Simulation summary

## 4H-silicon carbide, oxygen atom occupying a carbon lattice site next to a sulfur atom occupying a carbon lattice site, 4H polytype, charge +1, spin 1/2, on the hexagonal site of C and the hexagonal site of C, about C1 symmetry, nucleus: Si with 1 O at 1.77 Å and 3 C at 1.84 to 1.88 Å, 3.22 Å from the atom with the most spin
PBEsol on HSE06 geometries results
remark: probably depends on the cell's size; sensitive to the k-mesh
∫(ρ↑ − ρ↓) dV over the atom's Voronoi cell: 0.011 electrons

## monoclinic HfO2 in P21/c, Sc on Hf's site next to Ta on Hf's site, charge +1, spin 1/2, about C1 symmetry, nucleus: Hf with 7 O at 2.04 to 2.21 Å, 2.14 Å from the atom with the most spin
HSE06 results
∫(ρ↑ − ρ↓) dV over the atom's Voronoi cell: -0.013 electrons
spin-up minus spin-down s occupation in the atom's PAW sphere: -0.001 electrons
p-projected spin magnetization within the atom's PAW sphere: -0.001 electrons
d-projected spin magnetization within the atom's PAW sphere: -0.014 electrons

## monoclinic zirconia in P2₁/c, #14, aluminum atom occupying a zirconium lattice site next to a tantalum atom occupying a zirconium lattice site, charge -1, spin 1/2, about C1 symmetry, nucleus: Zr with 7 O at 2.04 to 2.28 Å, 3.4 Å from the atom with the most spin
PBEsol on HSE06 geometries results
∫(ρ↑ − ρ↓) dV over the atom's Voronoi cell: 0.009 electrons

## HfZrO₄ (HZO) in Pc, #7, fluorine atom occupying an oxygen lattice site next to a titanium atom occupying a hafnium lattice site, polar orthorhombic phase, Hf and Zr in alternate (001) planes, charge -1, spin 1, on the O site with 2 Hf and 1 Zr at a mean 2.11 Å, about C1 symmetry, nucleus: Hf with 7 O at 2.06 to 2.22 Å, 3.38 Å from the atom with the most spin
DD-PBE0 on HSE06 geometries results
∫(ρ↑ − ρ↓) dV over the atom's Voronoi cell: 0.009 electrons